Calculated properties

formula  system  method  remark  number of broken back bonds in the cell
OH/H-terminated GaN(10$\bar{1}$0) (OH on every top Ga, H on every top N) with 2.0 OH nm⁻² exchanged for F  A = 0.99 nm² per surface cell  r²SCAN+rVV10  -  0
initially bare diamond(100), with symmetric dimers (2×1), after adsorbing 1.0 HCl per nm²  A = 1.01 nm² per surface cell  r²SCAN+rVV10  r2SCAN+rVV10's magnetism here may be an artefact  0
a rearranged form of bare C54-TiSi2(001), after adsorbing 3.8 N per nm²  1.57 nm² cell  r²SCAN+rVV10  a rebuilt layer, which a real surface needn't reach  19
rearranged form of amorphous Si$_3$N$_4$ with F and NH, after replacing 5.2 N per nm² by 3 F each  A = 1.16 nm² per surface cell  r²SCAN+rVV10  a rebuilt layer, which a real surface needn't reach; one patch of a glass that a learned potential made  5
initially bare Au(100), after adsorbing 8.9 S per nm²  1.34 nm² cell  r²SCAN+rVV10  a rebuilt layer, which a real surface needn't reach  40
Ge(100)-(2×1), with one OH and one H on each dimer, and every OH on the same side of the row, after replacing 1.6 OH per nm² by F  1.28 nm² cell  r²SCAN+rVV10  -  0